formula & case & method & remark & stable charge across the gap of 4H-SiC [e] \\
\hline
C_Si substitutional defect near the SiO2-on-4H-SiC polar-face interfaces (model 3) & interface 1, 4H-SiC (0001) (Si face)/amorphous SiO2, d = 4.1 Å into the SiO2, site bonded to 4 O atoms & r2SCAN meta-GGA & one site in one model; shallow levels aren't counted; includes a wider rearrangement of the stack & 0.00 \\